DFT results

According to r2SCAN, Cu$_{5}$Pd$_{6}$Nb (Cmmm, No. 65) has an average atomic basin volume of niobium from Bader analysis of 12.3 Å^3, an average atomic basin volume of palladium from Bader analysis of 15.9 Å^3 and an average atomic basin volume of copper from Bader analysis of 11.4 Å^3.
According to r2SCAN, Nd$_{4}$O$_{4}$Se$_{3}$ (Amm2, No. 38) has an average atomic basin volume of neodymium from Bader analysis of 17.8 Å^3, an average atomic basin volume of oxygen from Bader analysis of 14.4 Å^3 and an average atomic basin volume of selenium from Bader analysis of 30.8 Å^3.
At the r2SCAN level, V$_{4}$InSe$_{8}$ (F$\bar{4}$3m, No. 216) shows an average atomic basin volume of indium from Bader analysis of 20.3 Å^3, an average atomic basin volume of vanadium from Bader analysis of 10.6 Å^3 and an average atomic basin volume of selenium from Bader analysis of 28.4 Å^3.
According to r2SCAN+rVV10, YLaBa$_{3}$S$_{6}$ (R$\bar{3}$c, No. 167) has an average atomic basin volume of barium from Bader analysis of 27.1 Å^3, an average atomic basin volume of lanthanum from Bader analysis of 22.6 Å^3, an average atomic basin volume of yttrium from Bader analysis of 13.8 Å^3 and an average atomic basin volume of sulfur from Bader analysis of 32.4 Å^3.
According to r2SCAN, ordered Ba$_{0.5}$Ca$_{0.5}$Pd$_{4}$B (P6/mmm, No. 191) has an average atomic basin volume of barium from Bader analysis of 23.9 Å^3, an average atomic basin volume of calcium from Bader analysis of 13.1 Å^3, an average atomic basin volume of palladium from Bader analysis of 18.5 Å^3 and an average atomic basin volume of boron from Bader analysis of 7.2 Å^3.
According to r2SCAN, InZn$_{2}$Ba$_{2}$ (Immm, No. 71) has an average atomic basin volume of barium from Bader analysis of 32.2 Å^3, an average atomic basin volume of zinc from Bader analysis of 28.3 Å^3 and an average atomic basin volume of indium from Bader analysis of 37.4 Å^3.
At the r2SCAN+rVV10 level, Bi$_{4}$As$_{2}$Se$_{3}$ (P$\bar{3}$m1, No. 164) shows an average atomic basin volume of bismuth from Bader analysis of 25.2 Å^3, an average atomic basin volume of arsenic from Bader analysis of 27.8 Å^3 and an average atomic basin volume of selenium from Bader analysis of 31.9 Å^3.
At the r2SCAN level, Zr$_{4}$HfSc$_{2}$ (R3m, No. 160) shows an average atomic basin volume of scandium from Bader analysis of 15.6 Å^3, an average atomic basin volume of hafnium from Bader analysis of 24.1 Å^3 and an average atomic basin volume of zirconium from Bader analysis of 27.3 Å^3.
According to r2SCAN, AgPt$_{2}$RhSc$_{4}$ (R$\bar{3}$m, No. 166) has an average atomic basin volume of scandium from Bader analysis of 10.5 Å^3, an average atomic basin volume of rhodium from Bader analysis of 23.4 Å^3, an average atomic basin volume of platinum from Bader analysis of 27.7 Å^3 and an average atomic basin volume of silver from Bader analysis of 22.3 Å^3.
According to r2SCAN+U, RuCoAsO$_{6}$ (P$\bar{3}$1c, No. 163) has an average atomic basin volume of cobalt from Bader analysis of 9.4 Å^3, an average atomic basin volume of ruthenium from Bader analysis of 9.9 Å^3, an average atomic basin volume of arsenic from Bader analysis of 5.9 Å^3 and an average atomic basin volume of oxygen from Bader analysis of 11.4 Å^3.
According to r2SCAN, AlRhTiMg (F$\bar{4}$3m, No. 216) has an average atomic basin volume of magnesium from Bader analysis of 5.4 Å^3, an average atomic basin volume of titanium from Bader analysis of 11.4 Å^3, an average atomic basin volume of rhodium from Bader analysis of 30.9 Å^3 and an average atomic basin volume of aluminum from Bader analysis of 12.7 Å^3.
At the r2SCAN+rVV10 level, CaTl$_{2}$CsCl$_{5}$ (Immm, No. 71) shows an average atomic basin volume of cesium from Bader analysis of 40.3 Å^3, an average atomic basin volume of thallium from Bader analysis of 33.0 Å^3, an average atomic basin volume of calcium from Bader analysis of 12.4 Å^3 and an average atomic basin volume of chlorine from Bader analysis of 33.6 Å^3.
At the r2SCAN+rVV10 level, C14H15N5S (P-1) shows an average atomic basin volume of carbon from Bader analysis of 9.3 Å^3, an average atomic basin volume of hydrogen from Bader analysis of 6.6 Å^3, an average atomic basin volume of nitrogen from Bader analysis of 13.5 Å^3 and an average atomic basin volume of sulfur from Bader analysis of 26.1 Å^3.
At the r2SCAN level, Ir$_{4}$Yb$_{3}$Ge$_{13}$ (Pm$\bar{3}$n, No. 223) shows an average atomic basin volume of ytterbium from Bader analysis of 15.1 Å^3, an average atomic basin volume of iridium from Bader analysis of 20.9 Å^3 and an average atomic basin volume of germanium from Bader analysis of 18.0 Å^3.
According to r2SCAN, SnRh$_{2}$Ce (Amm2, No. 38) has an average atomic basin volume of cerium from Bader analysis of 18.4 Å^3, an average atomic basin volume of rhodium from Bader analysis of 19.3 Å^3 and an average atomic basin volume of tin from Bader analysis of 20.1 Å^3.
According to r2SCAN, Fe2Pd8Cu (C2/m) has an average atomic basin volume of iron from Bader analysis of 10.5 Å^3, an average atomic basin volume of palladium from Bader analysis of 15.6 Å^3 and an average atomic basin volume of copper from Bader analysis of 11.6 Å^3.
According to r2SCAN+rVV10, Nb$_{2}$Tl$_{4}$S$_{11}$ (P$\bar{1}$, No. 2) has an average atomic basin volume of thallium from Bader analysis of 29.0 Å^3, an average atomic basin volume of niobium from Bader analysis of 11.9 Å^3 and an average atomic basin volume of sulfur from Bader analysis of 26.5 Å^3.
At the r2SCAN level, Ni$_{3}$Sr (R$\bar{3}$m, No. 166) shows an average atomic basin volume of strontium from Bader analysis of 20.1 Å^3 and an average atomic basin volume of nickel from Bader analysis of 17.3 Å^3.
At the r2SCAN level, Eu$_{2}$B$_{5}$O$_{9}$(OH)·H$_{2}$O (P1, No. 1) shows an average atomic basin volume of europium from Bader analysis of 18.5 Å^3, an average atomic basin volume of hydrogen from Bader analysis of 2.1 Å^3, an average atomic basin volume of boron from Bader analysis of 1.3 Å^3 and an average atomic basin volume of oxygen from Bader analysis of 14.3 Å^3.
According to r2SCAN, NaHF$_{2}$ (Pnnm, No. 58) has an average atomic basin volume of sodium from Bader analysis of 8.1 Å^3, an average atomic basin volume of hydrogen from Bader analysis of 0.9 Å^3 and an average atomic basin volume of fluorine from Bader analysis of 17.3 Å^3.
According to r2SCAN, Ni$_{8}$HfMg$_{3}$ (R3m, No. 160) has an average atomic basin volume of magnesium from Bader analysis of 5.6 Å^3, an average atomic basin volume of hafnium from Bader analysis of 14.2 Å^3 and an average atomic basin volume of nickel from Bader analysis of 15.5 Å^3.
According to r2SCAN+U, NpCs$_{3}$Cl$_{6}$ (C2/m, No. 12) has an average atomic basin volume of cesium from Bader analysis of 40.6 Å^3, an average atomic basin volume of neptunium from Bader analysis of 21.1 Å^3 and an average atomic basin volume of chlorine from Bader analysis of 38.5 Å^3.
According to r2SCAN, WSc$_{6}$O$_{12}$ (R$\bar{3}$, No. 148) has an average atomic basin volume of scandium from Bader analysis of 8.5 Å^3, an average atomic basin volume of tungsten from Bader analysis of 8.5 Å^3 and an average atomic basin volume of oxygen from Bader analysis of 13.0 Å^3.
According to r2SCAN+rVV10, SrPuO$_{8}$Te$_{2}$ (C2/m, No. 12) has an average atomic basin volume of strontium from Bader analysis of 17.2 Å^3, an average atomic basin volume of plutonium from Bader analysis of 14.2 Å^3, an average atomic basin volume of tellurium from Bader analysis of 18.6 Å^3 and an average atomic basin volume of oxygen from Bader analysis of 15.3 Å^3.
At the r2SCAN level, ScCaAs (P4/nmm, No. 129) shows an average atomic basin volume of calcium from Bader analysis of 15.1 Å^3, an average atomic basin volume of scandium from Bader analysis of 17.2 Å^3 and an average atomic basin volume of arsenic from Bader analysis of 38.1 Å^3.
At the r2SCAN level, Nb$_{3}$AgO$_{8}$ (Cm, No. 8) shows an average atomic basin volume of silver from Bader analysis of 22.8 Å^3, an average atomic basin volume of niobium from Bader analysis of 9.7 Å^3 and an average atomic basin volume of oxygen from Bader analysis of 15.0 Å^3.
At the r2SCAN level, Ag$_{9}$Ca$_{2}$Ba (R$\bar{3}$m, No. 166) shows an average atomic basin volume of barium from Bader analysis of 26.6 Å^3, an average atomic basin volume of calcium from Bader analysis of 15.4 Å^3 and an average atomic basin volume of silver from Bader analysis of 23.3 Å^3.
At the r2SCAN level, Ba$_{5}$Si$_{4}$ (C2/m, No. 12) shows an average atomic basin volume of barium from Bader analysis of 31.3 Å^3 and an average atomic basin volume of silicon from Bader analysis of 36.5 Å^3.
At the r2SCAN level, Sn$_{4}$Mg$_{3}$Ca$_{2}$ (Cmce, No. 64) shows an average atomic basin volume of calcium from Bader analysis of 16.2 Å^3, an average atomic basin volume of magnesium from Bader analysis of 7.9 Å^3 and an average atomic basin volume of tin from Bader analysis of 45.1 Å^3.
According to r2SCAN, Sn$_{3}$MgBa$_{4}$O$_{12}$ (Im$\bar{3}$m, No. 229) has an average atomic basin volume of barium from Bader analysis of 21.9 Å^3, an average atomic basin volume of magnesium from Bader analysis of 4.7 Å^3, an average atomic basin volume of tin from Bader analysis of 9.5 Å^3 and an average atomic basin volume of oxygen from Bader analysis of 13.6 Å^3.
At the r2SCAN level, Cu2MgSiSe3S (Cm) shows an average atomic basin volume of copper from Bader analysis of 15.0 Å^3, an average atomic basin volume of magnesium from Bader analysis of 6.9 Å^3, an average atomic basin volume of silicon from Bader analysis of 8.3 Å^3, an average atomic basin volume of selenium from Bader analysis of 31.8 Å^3 and an average atomic basin volume of sulfur from Bader analysis of 27.9 Å^3.
According to r2SCAN, GaZnAu$_{3}$Cu (P2$_{1}$/m, No. 11) has an average atomic basin volume of copper from Bader analysis of 12.0 Å^3, an average atomic basin volume of gold from Bader analysis of 19.5 Å^3, an average atomic basin volume of zinc from Bader analysis of 11.6 Å^3 and an average atomic basin volume of gallium from Bader analysis of 12.6 Å^3.